Simulation summary

PBEsol+D3 gives the (100) surface of CdTe (Pmmn) (11.5 Å film) an electron affinity of 4.00 eV. In the lab, CdTe (F-43m) shows an electron affinity of 4.28 eV (p-type). HISS+SOC predicts that a sheet of ScSbSe2Te (Cm, No. 8) (2 layers) (remark: doubtful) has an electron affinity of 3.52 eV. r²SCAN predicts that Zr2N2Te(11-20) (P63/mmc, No. 194) (5.5 Å film) has an electron affinity of 4.77 eV. rMS-RPBEl gives BaAg2SiSe2Te2(110) (Fmm2, No. 42) (7.3 Å film) an electron affinity of 3.21 eV.